DFT results

Cu4PdTb (P-6m2), spin-orbit: if heavy
functional: anisotropic Eliashberg theory in r2SCAN
anisotropic Eliashberg Tc with the r2SCAN functional (incl. SOC correction, if any): 0.0 K

LuAuO2 (P63/mmc)
functional: r2SCAN
bulk elastic modulus: 134 GPa

(221) TlBe2Zr2 surface (P4/mbm)
functional: r2SCAN
surface energy: 2.00 J/m2

Ta5Sb4 (I4/m)
functional: r2SCAN
width of the hyperbolic energy window: 0.00 eV
C*: 4
perceptual lightness L*: 75.2
CIELAB a*: 1
b*: 4
smallest principal value of ħω_p: 2.76 eV